| Compound | Case | Theory | Length of the defect's B-N bond [angstrom] |
|---|---|---|---|
| rocksalt magnesium monoxide | nitrogen at the oxygen position adjacent to boron at the magnesium position, Cs-symmetric defect, net charge 0 | HSE06 at r²SCAN's lattice | 1.412 |